Computed values

| formula | symmetry | system | theory | result |
|---|---|---|---|---|
| ordered In0.2Al0.8P | R3m, no. 160 | -2% uniaxial strain along [0001] | DFT-PBEsol | theoretical E_gap 1.04 eV |
| alpha-PbO | P4/nmm, no. 129 | -1.5% biaxial strain in the (001) plane | PET-OMat-S+D3(BJ) (machine-learned potential) | strain energy Es 3.364 meV/atom; average in-plane normal stress (+ tensile, − compressive) -1.847 GPa |